{"compound": "4H-SiC", "system": "Rh interstitial (Rhᵢ), net spin moment: 1 μB for charge +2, 2 μB for charge +1", "method": "DD-r2SCAN", "remark": "the spin is unsure; such values missed their lab check", "vertical emission energy for radiative electron capture at charge state +2 [eV]": 1.90, "vertical absorption energy for exciting an electron from the defect at charge +1 to the conduction band [eV]": 2.78, "vertical emission energy for radiative capture of a hole by the defect in charge state +1 [eV]": 0.72, "vertical photoionisation energy for hole release from charge state +2 [eV]": 1.60}